First-principles data

- amorphous InGaZnO4, Ga atom (bonded to 4 O; 3.42 Å from the defect) at an O vacancy holding one H (charge +1; as H on metal; the missing O was bonded to 1 Ga and 2 Zn; nearest metals Zn at 1.9 Å, Zn at 2.1 Å, Ga at 2.1 Å, Zn at 2.8 Å and In at 3.3 Å): LAK on r2SCAN geometries (remark: such values missed their lab check; a learned potential made the glass; includes a lasting rearrangement of the glass) ⁷¹Ga quadrupolar coupling constant C_Q -28.8 MHz
- amorphous In-Ga oxide (In:Ga = 1:2), Ga atom (bonded to 5 O at 1.83 to 2.12 Å), defect-free, quenched sample 1: LAK on r2SCAN geometries (remark: such values missed their lab check; a learned potential made the glass) ⁷¹Ga quadrupolar coupling constant C_Q -11.8 MHz